DFT results

formula & space group & case & theory & remark & smallest-magnitude principal value of the ²⁹Si hyperfine tensor [MHz] & ²⁹Si A-tensor principal component of second-largest magnitude [MHz] & ²⁹Si HF tensor principal value A$_{ii}$ (largest in magnitude) [MHz] \\
\hline
diamond cubic Si & Fd$\bar{3}$m & boron–chromium defect pair (B$_\text{Si}$–Cr$_\text{i}$), charge 0, spin 5/2, about C3v symmetry, nucleus: Si with 4 Si at 2.34 to 2.46 Å and 1 Cr at 2.48 Å, 2.48 Å from the atom with the most spin, mean of 3 alike & HSE06 & the isotropic part lacks core polarization & 5.85 & 7.63 & 9.30 \\